First-principles data

compound	symmetry	case	functional	remark	result
niobium silicide Nb3Si2	P4/mbm	Cr_Nb defect (6-fold site), substitution level 1/18	r2SCAN	-	DOS near E_F (about ±0.4 eV) 0.531 states/eV per atom; spin polarisation in the vicinity of the Fermi level 8.31 %; total spin moment per cell 3.692 μ_B; maximum site-projected spin moment 2.880 μ_B
InTe	Fm-3m	As substituting for In, 3.7% As	PBEsol	doubtful	DOS near E_F (about ±0.4 eV) 0.473 states/eV per atom
MgCuSi	P31m	neutral Mg vacancy, 27-atom cell	LDA	-	DOS near E_F (about ±0.4 eV) 0.395 states/eV per atom
CaCuO2	Cmcm	S substituting for O (3-fold site), 1 in 16	PBEsol	-	DOS near E_F (about ±0.4 eV) 0.166 states/eV per atom
V3Mo	Fm-3m	neutral V vacancy (next to 8 V), 32-atom cell	HSE12	-	DOS near E_F (about ±0.4 eV) 0.884 states/eV per atom
barium silver oxide Ba2AgO3	Immm	Pb_Ag defect, Pb doping level: 11.1%	HSE06	-	DOS near E_F (about ±0.4 eV) 0.062 states/eV per atom
hafnium titanium nitride Hf3Ti4N7	R-3m	C_N defect (site 1 of 4), C doping level: 14.3%	PBEsol	-	DOS near E_F (about ±0.4 eV) 0.340 states/eV per atom
Hf2Si	I4/mcm	W substituting for Hf, 1 in 16	PBEsol	-	DOS near E_F (about ±0.4 eV) 0.435 states/eV per atom
ZrTiSe2Te2	P3m1	neutral Va_Zr defect, periodic cell with 24 atoms	TASK	-	DOS near E_F (about ±0.4 eV) 0.232 states/eV per atom
Ni-Sn compound Ni3Sn7	Im-3m	neutral Sn_Ni defect, periodic cell with 40 atoms	PBEsol	doubtful	DOS near E_F (about ±0.4 eV) 0.482 states/eV per atom
scandium sulfide Sc3S4	I4/mmm	neutral Va_Sc defect (site 2 of 2), periodic cell with 35 atoms	HSE12	-	DOS near E_F (about ±0.4 eV) 0.128 states/eV per atom
trinickel silicide	P63/mmc	Pt_Ni defect, substitution level 1/18	HSE06	-	DOS near E_F (about ±0.4 eV) 0.373 states/eV per atom
vanadium gallium carbide V3GaC2	P63/mmc	-	BEEF-vdW	-	DOS near E_F (about ±0.4 eV) 0.566 states/eV per atom
V-Pd compound V13Pd3	Amm2	neutral Va_V defect (site 1 of 7), periodic cell with 32 atoms	vdW-DF3-opt1	-	DOS near E_F (about ±0.4 eV) 1.141 states/eV per atom
PtPd2Te6	P-3m1	neutral Pt vacancy, 36-atom cell	r2SCAN	-	DOS near E_F (about ±0.4 eV) 0.428 states/eV per atom
Zr-Rh-Al compound Zr6RhAl2	P-62m	neutral H_i defect, periodic cell with 27 atoms	HISS	-	DOS near E_F (about ±0.4 eV) 0.698 states/eV per atom
Y-Zn-Ga compound Y3ZnGa2	P-3m1	-	LDA	-	DOS near E_F (about ±0.4 eV) 0.599 states/eV per atom
zirconium aluminum sulfide Zr3AlS	Cmcm	-	HSE06	-	DOS near E_F (about ±0.4 eV) 0.494 states/eV per atom
ZrCu3	C2/m	neutral B interstitial, 36-atom cell	PBEsol	-	DOS near E_F (about ±0.4 eV) 0.800 states/eV per atom
Pt4SSe4Te3	Pm	neutral Va_Pt defect (site 4 of 4), periodic cell with 24 atoms	rVV10	-	DOS near E_F (about ±0.4 eV) 0.429 states/eV per atom
copper zinc oxide Cu5ZnO8	I-4m2	Ni_Cu defect (4-fold site), substitution level 1/10	PBEsol	doubtful	DOS near E_F (about ±0.4 eV) 0.650 states/eV per atom; spin polarisation in the vicinity of the Fermi level 13.32 %; total spin moment per cell 9.852 μ_B; maximum site-projected spin moment 1.010 μ_B
lanthanum cobalt germanide La5Co2Ge	Fmmm	neutral Ge_Co defect, periodic cell with 32 atoms	HSE06	-	DOS near E_F (about ±0.4 eV) 0.666 states/eV per atom
AgGe2AsP2	Cc	-	PBEsol+D3	-	DOS near E_F (about ±0.4 eV) 0.146 states/eV per atom
Sr2Cu	C2/m	-	SOGGA	-	DOS near E_F (about ±0.4 eV) 0.827 states/eV per atom